First-principles data

hybrid DFT (HSE06) predicts that a substitutional Sb impurity at the Si site in GaLiSi₂O₆ clinopyroxene [C2/c, no. 15] (1 of 8 replaced) has an energy of substitution of 7.09 eV.
DFT (r2SCAN) gives Pd₄P (001) [I4₁/a, no. 88] (slab thickness = 5.6 Å) a mean NN distance of 2.234 Å, a separation of the film's two opposite outermost atomic planes of 4.304 Å and a min. internuclear distance of 2.211 Å.
MACE-MPA-0 (machine-learned potential) gives BaSbO₃ [C2/m, no. 12] a highest zone-center phonon frequency of the computed cell of 563.8 cm^-1.
hybrid DFT (HSE06) gives SnPbSe₂ (100) [P4/nmm, no. 129] (slab thickness = 8.7 Å) a VBM depth below vacuum of 4.65 eV.
MGGAC gives Pd₂Te₃ (101̄1) [R3̄c, no. 167] (slab thickness = 8.6 Å) a calculated Eg of 0.00 eV.
r2SCAN+rVV10 predicts that the (112̄0) surface plane of magnesium cyanamide (MgCN₂) [P6₃/mmc, no. 194] (slab thickness = 8.1 Å) has an EA of 1.77 eV.
DFT (r2SCAN) gives a neutral H interstitial in Zr6RuSn2 [P-62m] (27-atom cell, from the pure elements) an E_f of -0.72 eV.
r2SCAN+rVV10 gives a substitutional Al impurity at the Ga site in GaInSSe [C2/m, no. 12] (1 of 6 replaced) an energy of substitution of -0.60 eV.